Computed values

formula  system  method  remark  result
the gas-phase ion-pair formation e⁻ + RhO3 → RhO2⁺ + O⁻ + e⁻  -  r2SCAN-D4//ωB97X-D3(BJ)  not checked against measurements  0 K thermochemical limit for the reaction 12.11 eV
reaction Al(EtCp)(CH3)* → Al(CH3)* + (EtCp)* on Al-terminated RuAl(100)  -  rev-vdW-DF2  this method puts whole depositions too far uphill  reaction energy at infinite separation of the adsorbed species 0.37 eV
hydroxylated α-cristobalite SiO2(101) (single silanols, 4.9 OH/nm²)  C atom (bonded to 3 H and Ga; one of 3 alike) of intact adsorbed GaMe3, adsorbed at an areal density of 0.61/nm²  r2SCAN+rVV10  -  length of the C–H bond 1.09 Å; length of the C–Ga bond 1.97 Å; height above the topmost non-hydrogen atom of the adsorbate-free surface 2.8 Å
an SnS-type monolayer of SnS  at +2% strain along the armchair axis with the other axis held, in a form with no polar shift, on the polar form's lattice  r²SCAN  not checked against measurements  energy relative to the polar phase 307.55 meV per 4-atom cell
a-Ga-Zn-O (cation ratio Ga:Zn = 5:1)  Ga atom (bonded to 5 O; 2.80 Å from the defect) at interstitial H (charge -1; as a hydroxyl; nearest metals Ga at 2.4 Å, Ga at 2.6 Å, Ga at 2.6 Å, Ga at 2.8 Å and Zn at 2.8 Å)  LAK on r2SCAN geometries  such values missed their lab check; a learned potential made the glass; it may ionize in a larger cell; metals trap two of the electrons, and in HSE06 such forms are almost never as stable as charge +1; includes a lasting rearrangement of the glass  ⁷¹Ga quadrupole coupling C_Q (eQV_zz/h) -22.0 MHz
rock-salt magnesium oxide  As-for-O substitution, defect charge -1, concentration 1e20 cm⁻³, carrier-phonon scattering not included  r2SCAN + T-matrix and Boltzmann transport  this method missed its lab check on dopants that give free carriers; the defect's scattering is probably a little low  mean phonon relaxation rate due to defect scattering at 2 THz 0.89 ns⁻¹; mean phonon relaxation rate due to defect scattering at 3 THz 5.8 ns⁻¹; mean phonon relaxation rate due to defect scattering at 4 THz 37 ns⁻¹; mean phonon relaxation rate due to defect scattering at 6 THz 340 ns⁻¹; mean phonon relaxation rate due to defect scattering at 8 THz 190 ns⁻¹; mean phonon relaxation rate due to defect scattering at 12 THz 280 ns⁻¹
an adlayer of atomic B on Ir(111)  1.03 nm² cell  rev-vdW-DF2  -  work function Φ at 9.7 nm⁻² 5.45 eV; average QTAIM (Bader) charge per adsorbate at 9.7 nm⁻² 0.18 e; work function Φ at 11.6 nm⁻² 5.74 eV; average QTAIM (Bader) charge per adsorbate at 11.6 nm⁻² 0.13 e; work function Φ at 23.3 nm⁻² 5.17 eV; average QTAIM (Bader) charge per adsorbate at 23.3 nm⁻² 0.08 e
free-standing (-101) slab of monoclinic (P21/c) HfO2 with 8 cation layers  NH3 uptake: 3 per 35 Å² per face  one-shot HSE06 on r2SCAN+rVV10 orbitals and geometries  not checked against measurements  surface energy (mean of both faces, relative to the crystal and free NH3 at 0 K) 0.38 J m-2; energy with respect to the bulk monoclinic (P21/c) phase and isolated NH3 at 0 K 103.2 meV per cation; mean NH3 uptake energy per molecule, relative to the adsorbate-free film (negative if downhill) -0.788 eV